the reaction cyclo[CH2CH2CHCHCH]* → CpH* + H* on Si-terminated TiSi(210) (axes b < c < a) / optB88-vdW//rev-vdW-DF2 (remark: not checked against measurements) / reaction energy (each species adsorbed separately): 0.23 eV
gas-phase reaction BH2Br → BHBr + H / ωB97M-V//PBE0-D3(BJ) (remark: not checked against measurements) / bond dissociation enthalpy at 298 K: 441.1 kJ/mol / Gibbs energy of reaction at 298 K and 1 bar: 405 kJ/mol / Gibbs energy of reaction at 500 K and 1 bar: 380 kJ/mol / Gibbs energy of reaction at 700 K and 1 bar: 354 kJ/mol
β-trisilicon tetranitride, (Ti(Si) + B(Si)) complex, charge -1, Cs symmetry, local vibrational mode: the 3rd highest of 3, mostly of atoms other than the defect's B, in a phonon gap / RPBE at r²SCAN's lattice (remark: its lab check passed, but had no case like this; may lie within the host's longitudinal optical band) / harmonic wavenumber: 775 cm-1
gas-phase dissociative ionization e⁻ + RhMe(CO)2 → RhMe(CO) + CO⁺ + 2 e⁻ / CCSD(T)//ωB97X-D3(BJ) (remark: not checked against measurements) / thermochemical threshold energy at 0 K: 15.43 eV